Computed values

According to MACE-MPA-0 (machine-learned potential), trigonal TaBaSbO₆ in P312, no. 149 has a volume of 16.5 Å³/atom.

According to DFT (PBEsol), Al on the Sn site (Al_{Sn}) (site 1 of 3) in orthorhombic Sn₄In₃AgBa₂ in C222, no. 21 (1 in 12) has a lattice constant a of 7.134 Å, a lattice constant b of 7.114 Å, a lattice constant c of 11.39 Å, a mean distance from the doped site to its 4 nearest neighbours of 2.794 Å and a change in volume per atom of -1.432 %.